Computed values

Task: estimate the HSE result for trigonal HgBH3Te (P31).
Answer: calculated E_g 3.10 eV

Task: estimate the r2SCAN+rVV10 result for trigonal Mo6SrSe6 (P-3).
Answer: net magnetic moment μ 0.00 μ_B/atom

Q: What does r2SCAN+rVV10 give for a (1 1 0) slab of tetragonal InHg2AgTe4 (I-4)?
A: The surface energy γ is 0.36 J m⁻².

Q: What does r²SCAN give for hexagonal Os3PaB (P63/mmc)?
A: The density ρ is 18.07 g/cm3, the energy relative to the most stable decomposition products is 115 meV per atom, the E_coh is 7.70 eV/atom and the DOS at the Fermi level is 0.34 per eV per atom.